Formula; Symmetry; Case; Theory; Remark; Volume [Å³ per atom]
Ni3RuSi4; Pm; -; GFN1-xTB (tight binding); -; 14
InGaTe2; P-6m2; -; PET-OMAD-S+D3(BJ) (machine-learned potential); -; 30
Sn8Cu3Au5; C2/m; -; DFT-PBE; -; 22
chromium dibromide; C2/m; P = 6 GPa; DFT (LDA); "not the ground state; doubtful"; 20